With r2SCAN, we obtain for Cs2AgF4 (Cmce, #64) an effective density of valence states at 300 K of 5.9e+19 per cm³, a distance to the next valence band of its spin of 0.25 eV and a distance to the valence top of the other spin of 0.50 eV. With r2SCAN, we obtain for rubidium hexafluorobromate (RbBrF6) (R-3m, #166) an electron mass (in the ab plane) of 7.3 m_e and an electron mass (along c) of 3.7 m_e. Calculations on Pd8AlGe2 (Immm, #71) with r2SCAN yield a unscreened plasma energy of free electrons of 4.71 eV, a least unscreened plasma energy over polarisations of 4.27 eV, a plasmonic quality −ε1/ε2 at 633 nm of 0.30, a sunlight absorbed by an opaque piece of 36 %, a daylight through a 10 nm film of 23 % and a width of hyperbolic range of 0.00 eV. With r2SCAN, we obtain for ScRu6Al5 (Immm, #71) a nearest neighbours (Ru–Al) of 2.57 Å and a nearest neighbours (Sc–Ru) of 2.67 Å.